We ran LDA on perovskite SrTiO3 with 6 Sn for Ti in 8 formula units (one quasi-random cell, stress-free) (remark: not checked against measurements) and found that its total energy minus the combined energy of 0.25 SrTiO3 and 0.75 SrSnO3, each in the perovskite structure is 32.1 meV per formula unit.